Computed values

When delta-WN (P-6m2) (+3% biaxial strain in the (0001) plane, other dimensions held) is calculated with DFT (PBE) (remark: without LO-TO splitting), the maximum zone-center phonon frequency (no LO-TO splitting) is 407 cm⁻¹.
We ran DFT (LDA) on Sn2SeH2 (C2/m) and found that its harmonic average of the effective mass of holes over crystal directions is 0.276 m₀.
When Pd1 Rh1 (#123) (-3.6% [110] uniaxial strain) is calculated with DFT (PBEsol), the average transverse strain is 1.443 %.
When unstrained B2 Fe1 Mo2 (Si2U3 type, P4/mbm) is measured, a = 5.782, c = 3.148 Å. When unstrained B2 Fe1 Mo2 (P4/mbm) is measured, the density is 8.441 g/cm³. We ran DFT (PBEsol) on B2 Fe1 Mo2 (#127) (+2% [100] uniaxial strain) and found that its c is 3.119 angstrom, its crystal density is 8.689 g/cm3, its mean NN distance is 2.114 angstrom, its shortest Mo–neighbor distance in the first coordination shell is 2.305 angstrom, its distance from molybdenum to the furthest atom in its first coordination sphere is 2.320 angstrom and its average transverse strain is -0.601 %.